First-principles data

* Mg2CdZnO4 [R-3m]: r²SCAN volume per atom 10.3 Å^3/atom
* triclinic ordered Ga₂Te₁.₅Se₁.₅ [P1, No. 1]: HISS calculated direct gap Eg,dir 2.462 eV
* rhombohedral ordered Sn₀.₆Si₀.₁Ge₀.₃ [R3m, No. 160]: HSE volume per atom 29.6 Å^3/atom
* tetragonal Ag₂Cu₃Zn [P4/mmm, No. 123]: DFT-LDA calculated band-gap energy 0.00 eV
* monoclinic Ta₃Nb₃As₃SbP₂ [C2, No. 5]: PET-OMat-S (machine-learned potential) VRH shear modulus G 87.45 GPa, polycrystalline Young's modulus (Hill) 223.3 GPa, maximum phonon frequency at Γ (simulation cell) 348.9 cm⁻¹, TaNbAsP–TaNbAsSb mixing energy (Imm2 endmembers as reference) 46.30 meV per atom, Poisson's ratio (Hill) 0.277, vL (polycrystal) 5.443 km/s
* FeCoNi2 [P4/mmm], -2% biaxial strain in the (001) plane: MEAM (force field) lowest zone-center optical phonon frequency (negative if imaginary) 210.9 cm⁻¹
* cubic MgZrCu₄ [F4̄3m, No. 216]: MS-PBEl average DOS within approximately ±0.2 eV of the Fermi level 0.414 states/eV per atom
* cubic Zr₄Rh₄Bi₃Sb [P4̄3m, No. 215]: DFT-LDA orientationally averaged effective hole mass (harmonic average) 0.396 mₑ, ZrRhSb–ZrRhBi mixing energy (F4̄3m endmembers as reference) 1.517 meV per atom
* monoclinic SrInClBr₂ [P2₁/m, No. 11]: MACE-MPA-0 (machine-learned potential) volume per atom 37.0 Å^3/atom
* orthorhombic ordered Mg₀.₇₅Zn₀.₂₅Se [Amm2, No. 38]: HSE calculated direct gap Eg,dir 3.049 eV, orientationally averaged effective hole mass (harmonic average) 0.448 mₑ
* orthorhombic CuTe: r2SCAN+D3(BJ) (remark: without LO-TO splitting) maximum zone-center phonon frequency (no LO-TO splitting) 211 cm⁻¹
* orthorhombic BaSrCaF₆ [Imm2, No. 44]: GGA-PBEsol (remark: doubtful) orientationally averaged effective hole mass (harmonic average) 3.727 mₑ